Simulation summary

Mo3Cu in Pm-3n; HSE06 (remark: doubtful: it includes the strain energy of another functional's geometry); ΔEf 0.26 eV atom⁻¹
ordered BeSe0.5S0.5 in P-4m2; PBEsol; ΔEf -0.94 eV atom⁻¹
ordered CdS0.25Se0.5Te0.25 in P2/m; LDA (remark: doubtful: it includes the strain energy of another functional's geometry); ΔEf -0.38 eV atom⁻¹
O1 Se2 Sn1 Sr1 in P2_12_12_1; PBEsol; ΔEf -1.39 eV atom⁻¹
Ga1 Rh2 Ti2 Zn1 in C2/m; LDA (remark: doubtful: it includes the strain energy of another functional's geometry); ΔEf -0.64 eV atom⁻¹
La1 O2 Sc1 Se1 in Cmcm; MACE-MPA-0 (machine-learned potential); ΔEf -3.10 eV atom⁻¹
SrPbSi in Pnma; PBEsol; ΔEf -0.25 eV atom⁻¹
Au2AgCu2Ga2 in C2/m; r2SCAN+SOC (remark: doubtful: it includes the strain energy of another functional's geometry); ΔEf -0.07 eV atom⁻¹